{"compound": "elpasolite Rb2NaFeF6", "system": "Ba incorporated on the Rb sublattice (BaRb), site fraction 1/8", "method": "r2SCAN", "total spin magnetic moment of the cell [μ_B]": 19, "largest on-site spin moment [μ_B]": 4.145}
{"compound": "Hg5SSe4", "space_group": "R3m", "system": "(11-20) surface, 6.5 Å film", "method": "WC", "remark": "doubtful: it includes the strain energy of another functional's geometry", "surface formation energy [J m⁻²]": 0.21}